compound  symmetry  system  functional  result
TaSiGe2  R3m  -  LDA+SOC  electronic density of states near the Fermi level (within about 0.2 eV) 0.672 states/eV per atom; mean Fermi velocity ⟨v$_{F}$⟩ 2.713 10⁵ m/s
MoNb4N5  Immm  on the lattice of ZrNb4N5  PBE+SOC  electronic density of states near the Fermi level (within about 0.2 eV) 0.493 states/eV per atom
HfRhGe  #189  (10$\bar{1}$0) in-plane biaxial strain of -1.5%  DFT-r2SCAN  electronic density of states near the Fermi level (within about 0.2 eV) 0.604 states/eV per atom; ΔE vs. the undeformed cell 7.106 meV per atom; average of the two in-plane principal stresses (tension taken as positive) -4.668 GPa
CoFe$_{2}$Ni  #156  in the CoPd$_{2}$Ni lattice  DFT (LDA)  electronic density of states near the Fermi level (within about 0.2 eV) 1.271 states/eV per atom; mean Fermi velocity ⟨v$_{F}$⟩ 2.061 10⁵ m/s; spin polarization near the Fermi level -71.72 %; largest atomic spin magnetic moment 2.601 Bohr magnetons
NbMo  #65  (001) in-plane biaxial strain of -2%  DFT (LDA)  electronic density of states near the Fermi level (within about 0.2 eV) 0.577 states/eV per atom; mean Fermi velocity ⟨v$_{F}$⟩ 8.206 10⁵ m/s; ΔE vs. the undeformed cell 15.50 meV per atom; average of the two in-plane principal stresses (tension taken as positive) -7.579 GPa
InLa  #221  in the ThLa lattice  rev-vdW-DF2  electronic density of states near the Fermi level (within about 0.2 eV) 0.674 states/eV per atom; mean Fermi velocity ⟨v$_{F}$⟩ 3.555 10⁵ m/s
WSnS$_{4}$  #156  in the WSnSe$_{4}$ lattice  rev-vdW-DF2  electronic density of states near the Fermi level (within about 0.2 eV) 0.304 states/eV per atom
TaNb$_{3}$CP$_{3}$  #160  -  DFT-PBE  electronic density of states near the Fermi level (within about 0.2 eV) 0.546 states/eV per atom
TiZr$_{2}$Se$_{6}$  #71  -  DFT-r2SCAN  electronic density of states near the Fermi level (within about 0.2 eV) 0.377 states/eV per atom; spin polarization near the Fermi level 57.78 %; largest atomic spin magnetic moment 0.739 Bohr magnetons
AuCuSn$_{2}$  #58  -  SCAN  electronic density of states near the Fermi level (within about 0.2 eV) 0.320 states/eV per atom
AgC$_{6}$  #191  -  DFT-PBEsol  electronic density of states near the Fermi level (within about 0.2 eV) 0.129 states/eV per atom
W$_{2}$RuAl$_{5}$  #123  [100]–[001] shear strain: +3.38%  DFT-PBEsol  electronic density of states near the Fermi level (within about 0.2 eV) 0.562 states/eV per atom; τ 3.362 GPa
Ti$_{4}$In$_{2}$CO  #164  -  DFT (LDA)  electronic density of states near the Fermi level (within about 0.2 eV) 0.548 states/eV per atom
β-NbRu  -  in the HfRu lattice  revPBE  electronic density of states near the Fermi level (within about 0.2 eV) 1.838 states/eV per atom; mean Fermi velocity ⟨v$_{F}$⟩ 2.811 10⁵ m/s
AgIn  #187  -  DFT-PBE  electronic density of states near the Fermi level (within about 0.2 eV) 0.309 states/eV per atom; mean Fermi velocity ⟨v$_{F}$⟩ 11.09 10⁵ m/s
Co2Ni2SiGe  P-6m2  -  DFT-PBE  electronic density of states near the Fermi level (within about 0.2 eV) 0.700 states/eV per atom; spin polarization near the Fermi level -18.01 %; largest atomic spin magnetic moment 0.359 Bohr magnetons